Computed values

| Compound | Space group | System | Functional | Remark | Result |
|---|---|---|---|---|---|
| CdZn2SSe2 | I-4m2 | - | HSE06 | - | volume 24 Å³ per atom |
| La3CSb | Pm-3m | Y substitutional on La, 1 out of 24 | HISS | - | density of states within about 0.4 eV of the Fermi level 0.548 states/eV per atom |
| ordered W0.5Mo0.5GeSi | P4/mmm | - | PET-OMAD-S (machine-learned potential) | - | energy of formation -0.3 eV per atom |
| La3ScZn4 | P4/mmm | - | PBEsol | - | lowest optical phonon at the zone centre (negative if imaginary) 50.75 cm⁻¹ |
| TiBr2 | C2/m | atomically thin sheet, layer count 1 | r²SCAN+D3(BJ) | - | cleavage energy 0.3 J/m² |
| Mn2Fe2PdNi3 | P4/mmm | (110)-oriented surface, 5.6 Å thick film | r2SCAN | - | surface energy 2.0 J/m² |
| Ti3ZnAl | C2/c | Hg substituting for Al, 1 in 6 | HSE06 | - | substitution energy 0.5 eV |
| SrIn2I4 | C2/m | (100) surface, 18.2 Å film | LDA | - | electron affinity 3.4 eV |
| Y2ZnIn | - | (110) surface slab, thickness ≈ 8 Å, Ga substituted for the outermost In | r2SCAN | - | density of states within about 0.2 eV of the Fermi level 0.766 states/eV per atom |
| TaVO5 | Pmc21 | neutral interstitial Cu atom, 28-atom host supercell, chemical potentials taken from the elemental phases | r2SCAN | - | defect formation energy 1.1 eV |
| TiMnO4 | P2/c | - | LDA | not the ground state; doubtful: it includes the strain energy of another functional's geometry | energy of formation -2.7 eV per atom |
| MgIn2SnAs4 | I-42m | - | r2SCAN | - | lattice constant a 6.104 Å; lattice constant c 12.05 Å |